Computed values

compound  symmetry  case  method  V<sub>zz</sub>(I) [10²¹ V/m²]  η<sub>Q</sub>(I)  ¹²⁷I nuclear quadrupole coupling constant [MHz]  frequency of the upper ¹²⁷I NQR line [MHz]
tetragonal Au<sub>4</sub>AgI<sub>5</sub>  P-42<sub>1</sub>m  element: I  r2SCAN+rVV10  -57.97  0.70  964.3  268.3